{"formula": "SrCsN₉", "sg": "C2/c, No. 15", "case": "S incorporated on the N sublattice (site 2 of 5), 1 out of 36", "xc": "r2SCAN+D4", "cell spin magnetic moment [Bohr magnetons]": 1, "largest local magnetic moment (spin contribution) [Bohr magnetons]": 0.214}
{"formula": "Cr₃Si", "sg": "Pm3̄n, No. 223", "case": "Pt incorporated on the Si sublattice, 1 out of 8", "xc": "DFT-PBEsol", "substitution energy [eV]": 1.62}
{"formula": "Al₂CuAg₂", "sg": "R3m, No. 160", "case": "Ni incorporated on the Cu sublattice, 1 out of 7", "xc": "HSEsol", "density of states N(E) averaged over approximately E_F ± 0.4 eV [states/eV per atom]": 0.261}
{"formula": "1T-PtS₂", "case": "Pd incorporated on the Pt sublattice, 1 out of 9", "xc": "HISS", "calculated max. energy gap near E_F [eV]": 1.222, "calculated highest occupied to lowest unoccupied eigenvalue gap [eV]": 1.222, "measured": "undoped PtS2 (P-3m1): band gap = 0.95 eV"}
{"formula": "RuMoV", "sg": "P4/nmm, No. 129", "case": "(110) surface, slab thickness = 8.5 Å", "xc": "SOGGA", "remark": "doubtful: it includes the strain energy of another functional's geometry", "surface formation energy [J/m^2]": 2.96}
{"formula": "Co₂La₆N", "sg": "C2/m, No. 12", "case": "(010) surface, slab thickness = 3.8 Å", "xc": "hybrid DFT (HSE06)", "remark": "doubtful: it includes the strain energy of another functional's geometry", "surface formation energy [J/m^2]": 0.72}
{"formula": "GaZn₂AgS₄", "sg": "I4̄2m, No. 121", "case": "(100) surface, slab thickness = 13.7 Å", "xc": "DFT-PBEsol", "electron affinity [eV]": 4.83}
{"formula": "Zn₂Au₅", "sg": "C2/c, No. 15", "case": "(110) surface, slab thickness = 9.1 Å", "xc": "hybrid DFT (HSE06)", "remark": "doubtful: it includes the strain energy of another functional's geometry", "surface formation energy [J/m^2]": 0.91}
{"formula": "Ca4Nb4SnGe3", "sg": "Amm2", "xc": "hybrid DFT (HSE06)", "calculated E_g [eV]": 0.00}
{"formula": "RuW₄V₅", "case": "thin (101)-oriented layer, approx. thickness: 9 Å, orientation: {510} (parent cubic basis), substitution: Ta for outermost V", "xc": "DFT-PBEsol", "density of states N(E) averaged over approximately E_F ± 0.2 eV [states/eV per atom]": 0.928}
{"formula": "GaBaLiP₂", "sg": "C2/m, No. 12", "case": "(100) surface, slab thickness = 16.2 Å", "xc": "DFT-PBEsol", "electron affinity [eV]": 2.95}
{"formula": "CuNi₃", "sg": "R3̄m, No. 166", "case": "(112̄0) surface, slab thickness = 4.9 Å", "xc": "BEEF-vdW", "remark": "doubtful: it includes the strain energy of another functional's geometry", "surface formation energy [J/m^2]": 2.10}